{"formula": "(11-20) PuCaO4 surface", "sg": "R-3m, #166", "case": "7.7 Å thick", "xc": "r²SCAN", "electron affinity [eV]": 4.48}
{"formula": "Li2CaAg2P2", "sg": "R-3m", "case": "(10-11) surface, 10.9 Å film", "xc": "MS-B86bl", "electron affinity [eV]": 2.93}
{"formula": "WSSe", "sg": "Pm, #6", "case": "sheet, 2L", "xc": "HISS", "remark": "doubtful", "electron affinity [eV]": 3.78}
{"formula": "(11-20) Zn3S2Se surface", "sg": "P3m1, #156", "case": "7.7 Å thick", "xc": "PBEsol+D3(BJ)", "electron affinity [eV]": 3.72}